DFT (PBE) gives ordered Sn0.2Si0.1Ge0.7C (C2) (+1.5% shear strain between [100] and [001]) an electron effective mass m* of 0.34 m0. PW91 predicts that zinc-blende InP (F-43m) has an electron effective mass m* of 0.04 m0. Experimentally, it has an electron mass of 0.08 m_e (cubic). revPBE predicts that cubic perovskite O3SrZr has an electron effective mass m* of 0.51 m0. DFT (PBE) gives ordered AlP0.5As0.5 (R3m) (-1.5% uniaxial strain along [0001]) an electron effective mass m* of 0.33 m0. r2SCAN+rVV10 gives CdPbSe2 (Cm) (on the lattice of PbCdS2) an electron effective mass m* of 0.50 m0. DFT (PBEsol) gives ordered YIn1.5Al0.5N3 (Cm) an electron effective mass m* of 0.10 m0. DFT (r2SCAN) gives BrF3 (Cmc2_1) (+1% uniaxial strain along [001]) an electron effective mass m* of 1.50 m0. AM05 predicts that BrRb (Fm-3m) (on the lattice of RbI) has an electron effective mass m* of 0.44 m0. mBJ predicts that C2HfSi (P6_3mc) (+1.6% biaxial strain in the (0001) plane, other dimensions held) (remark: doubtful: the k-points may have missed a band edge, or a crossing of bands) has an electron effective mass m* of 0.72 m0. DFT (PBEsol) predicts that n = 3 Ruddlesden–Popper O10Sr4Ti3 (+0.8% uniaxial strain along [100]) has an electron effective mass m* of 0.60 m0. PBEsol+D3(BJ) gives Zn3SiO5 (P4/nmm) an electron effective mass m* of 0.27 m0. WC predicts that TiSiC2 (R3m) (-1% biaxial strain in the (0001) plane) (remark: doubtful) has an electron effective mass m* of 0.79 m0. r2SCAN+D3(BJ) gives ScInTe3 (P3m1) an electron effective mass m* of 0.47 m0. r2SCAN+D3(BJ) predicts that ordered Sn0.25Ge0.5Si0.25O2 (C2/m) (-3% biaxial strain in the (001) plane) has an electron effective mass m* of 0.33 m0. DFT (PBEsol) gives BiCa2Cl (P3m1) an electron effective mass m* of 0.23 m0. optB86b-vdW predicts that ordered Na0.5Li0.5S (P6_3/mmc) has an electron effective mass m* of 0.71 m0. RPBE gives In2N5Sc2Y (R-3m) an electron effective mass m* of 0.59 m0. DFT (PBE) gives Hf3S8Sn (I-42m) an electron effective mass m* of 0.61 m0. PBE+D3(BJ) predicts that ordered W0.25Mo0.75S1.5Se0.5 (P3m1) has an electron effective mass m* of 0.68 m0. DFT (PBEsol) gives SZn (P3m1) (-2.4% uniaxial strain along [0001]) an electron effective mass m* of 0.17 m0. Experimentally, unstrained SZn (phase not stated) has an electron mass of 0.28 m_e (at Γ). LAK gives Mg4O8SnZr (P2/m) (+1.5% biaxial strain in the (001) plane) an electron effective mass m* of 0.43 m0. DFT (PBEsol) gives TiSiO4 (Cmmm) an electron effective mass m* of 0.82 m0. DFT (PBEsol) predicts that ordered ZnS0.5Se0.5 (P3m1) (+2% biaxial strain in the (0001) plane, other dimensions held) has an electron effective mass m* of 0.12 m0. r2SCAN+rVV10 gives AsO4P (Pnma) (-2.4% biaxial strain in the (001) plane) an electron effective mass m* of 1.15 m0. DFT (PBEsol) predicts that Au3LiO2 (R-3m) has an electron effective mass m* of 0.78 m0. optB88-vdW predicts that NbCl2Br2 (Cm) has an electron effective mass m* of 1.71 m0. PBEsol+D3(BJ) gives Ge2N2O (Imm2) (+3% uniaxial strain along [010], other dimensions held) an electron effective mass m* of 0.33 m0. PW91 predicts that I3PbTl (Pm-3m) (at 2 GPa) has an electron effective mass m* of 0.12 m0. DFT (PBE) predicts that Ba2O5Sb2 (P2_1/c) has an electron effective mass m* of 0.57 m0. rev-vdW-DF2 predicts that ordered AlTe0.25Se0.375S0.375 (Cm) has an electron effective mass m* of 0.45 m0. TPSS gives ordered Sc0.625Al0.375N (Pm) (remark: doubtful) an electron effective mass m* of 0.31 m0. DFT (PBEsol) predicts that F3Sc (Pm-3m) (remark: doubtful) has an electron effective mass m* of 1.55 m0.